Computed values

formula, symmetry, functional, energy separation between the two highest valence bands [eV]
C₈H₆Br₂O₄, "P2₁/c, monoclinic", r²SCAN+rVV10, 0.15
KPt2Te3, R-3m, r²SCAN+rVV10, 0.40
rosenhahnite (Ca₃Si₃O₈(OH)₂), -, r2SCAN, 0.11
C₁₄H₂₈N₂O₁₂Zn, "P-1, triclinic", r²SCAN+rVV10, 0.07
Hf₃TiS₈, "R-3m, rhombohedral", r²SCAN+rVV10, 0.00
K₂PdCl₄F₂, "I4/mmm, tetragonal", r2SCAN, 0.26
jeremejevite Al₆(BO₃)₅F₃, -, r2SCAN, 0.00
Li2YInBr6, R3, r²SCAN+rVV10, 1.30
K₃Tl₃HgBr₈, "R-3m, rhombohedral", r²SCAN+rVV10, 0.10
Cr2TiO8, C2/c, r²SCAN+rVV10, 0.00
Cs2Ce(PO4)2, P-3m1, r2SCAN, 0.00
Zn₅In₂Te₈, "I-4m2, tetragonal", r²SCAN+rVV10, 0.01
CsH4F5, I41/a, r2SCAN, 0.00
Cs2BaPbSb2, Pmc21, r²SCAN+rVV10, 0.00
TlCaInCl₆, "P-31c, trigonal", r²SCAN+rVV10, 0.36
Sr₅Se₇, "P-1, triclinic", r²SCAN+rVV10, 0.11
Rb2MgSnTe4, I-42m, r²SCAN+rVV10, 0.00
NaCdSb, "Pnma, orthorhombic", r²SCAN+rVV10, 0.00
Ag₃Bi₃SnS₈, "R-3m, rhombohedral", r2SCAN, 0.09
HgPdP₂O₇, "C2/c, monoclinic", r2SCAN, 0.00
RbLuPo₂, "R-3m, rhombohedral", r²SCAN+rVV10, 0.00
SrAl₂TeO₆, "C2/c, monoclinic", r2SCAN, 0.08
Cd₂BeO₃, "Cmc2₁, orthorhombic", r2SCAN, 0.00
PbS₂, "Pnnm, orthorhombic", r²SCAN+rVV10, 0.87